Calculated properties

KNaAl2S4 (space group P21) was studied in HSE06, where its computed minimum direct energy gap equals 4.63 eV.
Within r2SCAN+U, NiMo2O7 (space group P63/mmc) is found to have a computed minimum direct energy gap of 3.82 eV.
Within r2SCAN+rVV10, CsMn4As3 (space group P4/mmm) is found to have a computed minimum direct energy gap of 0.62 eV.
Mg3WN4 (space group P2/c) was studied in HSE06, where its computed minimum direct energy gap equals 2.52 eV.
tetragonal Fe1 Ga1 Mn1 S4 (space group I4̄) was studied in HSE06, where its computed minimum direct energy gap equals 2.18 eV and its theoretical density equals 3.31 g/cm3.
Within HSE06, tetragonal K₂RuCl₆ (potassium hexachlororuthenate(IV)) (space group I4/mmm) is found to have a computed minimum direct energy gap of 1.83 eV.
Within r2SCAN+D4, MoO3·2H2O (space group Cm) is found to have a computed minimum direct energy gap of 3.31 eV.
rhombohedral MgSnO₃ (magnesium metastannate) (space group R32) was studied in r2SCANh, where its computed minimum direct energy gap equals 4.11 eV, its theoretical density equals 5.70 g/cm3 and its formation energy with respect to competing phases equals 24 meV atom⁻¹.
Within HSE06, BaHg3Se4 (space group I222) is found to have a computed minimum direct energy gap of 1.97 eV.
Within HSE06, Pb2Bi2Te5 (space group P-3m1) is found to have a computed minimum direct energy gap of 1.01 eV.
monoclinic Bi1 Cl1 Hg1 S2 (space group C2/m) was studied in vdW-DF3-opt2, where its computed minimum direct energy gap equals 1.98 eV.
Within HSE06, Ba5N2F4 (space group P3m1) is found to have a computed minimum direct energy gap of 1.68 eV and a theoretical density of 5.23 g/cm3.
Within HSE06, orthorhombic As2 F7 Na1 (space group Pmmn) is found to have a computed minimum direct energy gap of 6.69 eV.
trigonal Mg(ClO₄)₂ (magnesium perchlorate) (space group P3̄) was studied in HSE06, where its computed minimum direct energy gap equals 8.16 eV.
trigonal As2 Na5 Rb1 (space group P3m1) was studied in HSE06, where its computed minimum direct energy gap equals 0.44 eV.
Within r²SCAN, monoclinic Hg3 S10 Sr7 (space group Pm) is found to have a computed minimum direct energy gap of 1.79 eV.
Within r²SCAN, LiBePO4 (space group I-4) is found to have a computed minimum direct energy gap of 7.93 eV.
chalcopyrite AgFeSe₂ was studied in r²SCAN, where its computed minimum direct energy gap equals 0.96 eV.
Na2MgF4 (space group Fd-3m) was studied in r²SCAN, where its computed minimum direct energy gap equals 7.24 eV.
SrCaNCl (space group Imma) was studied in HSE06, where its computed minimum direct energy gap equals 2.45 eV.
orthorhombic CaB₂O₄ (calcium metaborate) (space group Ama2) was studied in r²SCAN, where its computed minimum direct energy gap equals 7.41 eV.
trigonal H6 Li2 Mg1 Ru1 (space group P3̄1m) was studied in HSE06, where its computed minimum direct energy gap equals 3.87 eV.
Within HSE06, rhombohedral PbGeO₃ (lead metagermanate) (space group R3̄) is found to have a computed minimum direct energy gap of 4.33 eV.
orthorhombic Al1 H2 Rb1 (space group Cmcm) was studied in HSE06, where its computed minimum direct energy gap equals 1.64 eV, its theoretical density equals 2.20 g/cm3 and its formation energy with respect to competing phases equals -8 meV atom⁻¹.